Simulation summary

At the RPBE-D3//r2SCAN+rVV10 level, AlEt3 adsorbed on a free monolayer of MoS2 (molecular adsorption, coverage 0.72 nm⁻²) (remark: not checked against measurements; counts from the monomer, though the vapour can be largely dimers) shows an adsorption energy (negative if bound) of -0.83 eV.
According to scalar-relativistic r2SCAN, the isolated neutral Sr–Au diatomic system (lowest-lying state found, unrestricted orbitals) has an expectation value of S² (1.4 Å apart) of 0.76, an expectation value of S² (1.5 Å apart) of 0.76, an expectation value of S² (1.6 Å apart) of 0.75, an expectation value of S² (1.8 Å apart) of 0.75, an expectation value of S² (2 Å apart) of 0.75 and an expectation value of S² (2.2 Å apart) of 0.75.
At the HSE level, interstitial C near the interface of SiO2 on the polar faces of 4H-SiC (0.6 Å into the amorphous SiO2 from interface 2, the C face, (000-1), of 4H-SiC against SiO2, bonded to 1 C + 2 O at charge +2, bonded to 1 C + 1 H + 1 O + 1 Si at charge -2) (remark: one site in one model; this method missed its lab check) shows an isotropic O-17 hyperfine coupling of the atom with the most spin (charge state +1) of -33.5 MHz.
At the r2SCAN-D4//ωB97X-D3(BJ) level, the exchange reaction NbF5(g) + AlH3(g) → NbHF4(g) + AlH2F(g) (remark: not checked against measurements) shows a transition-state enthalpy at 298 K (relative to the separated reactants, singlet path, step 2 of 2) of -85.9 kJ/mol.
At the r²SCAN level, Zr on Sn's site in rutile SnO2 [P42/mnm] (neutral) shows a distance from Zr to O (the 6 nearest O) of 2.09 Å and a stretching force constant between Zr and O (the 6 nearest O) of 6.0 eV/Å².
At the rev-vdW-DF2//r2SCAN+rVV10 level, the reaction O-[C5H13O2Si]* + MoO2Cl2 → O-MoOCl2(O[C5H13O2Si])* at a full inhibitor layer of trimethoxy(propyl)silane (bound by Si(nPr)(OMe)3 + H* → SiC5H13O2* + CH4O; 2.0 per nm²), less one molecule per cell, on amorphous TiO2 with 4.1 OH per nm² (1.46 nm² cell) (remark: not checked against measurements; one patch of a glass that a learned potential made; other bonds change too) shows a reaction energy (from the separated reactants to the adsorbed products) of -0.58 eV.
At the r2SCAN+rVV10 level, the reaction Hf(NMe2)4 → C8H23HfN4* + H* (by C-H scission; Hf(NMe2)4 = tetrakis(dimethylamido)hafnium) at a full inhibitor layer of butanoic acid (bound by nPrCOOH → C4H7O2* + ½ H2; 6.3 per nm²) on clean Ru(0001) (A = 1.57 nm² per cell) (remark: not checked against measurements; from a constrained structure, not a true saddle; the inhibitors move aside, over an unknown barrier) shows a transition-state energy (relative to the separated reactants) of 6.68 eV, an activation barrier (from the adsorbed state) of 7.25 eV and a shift of the transition-state energy by the inhibitor (inhibited less uninhibited surface, each at its best site) of 10.26 eV.
According to harmonic transition-state theory on rev-vdW-DF2, Al(CH3)Cl(ads) → Al(CH3)(ads) + Cl(ads) on Al-terminated Al3Ta(110) (remark: this method missed its lab check on barriers) has a log10 of the forward rate constant in s⁻¹ (200 °C) of 8.5, a log10 of the forward rate constant in s⁻¹ (300 °C) of 9.5, a log10 of the forward rate constant in s⁻¹ (400 °C) of 10.2 and a log10 of the backward rate constant in s⁻¹ (300 °C, per site at unit coverages) of 13.1.